According to DFT (r2SCAN), Ni$_{2}$RhGa (space group P4/mmm) has an Im ε$_{inter}$ at ħω = 3 eV of 13 and an Im ε$_{inter}$ at ħω = 5 eV of 9.0. At the r²SCAN+rVV10 level, SbTe$_{3}$ (space group Pmmm) shows an electronic density of states at the Fermi level N(E$_{F}$) of 0.56 per eV per atom. At the DFT (r2SCAN) level, Ca2GdSbO6 (space group Pc) shows a hole effective mass at 12° from the normal to the ab plane of 3.8 m₀, a m*$_{h}$,b of 6.2 m₀ and a hole effective mass m$_{h}$* at 12° from [100] of 7.7 m₀. At the DFT (r2SCAN) level, CuZnP$_{4}$O$_{12}$ (space group C2/c) shows a volume per atom of 11.7 Å³ per atom.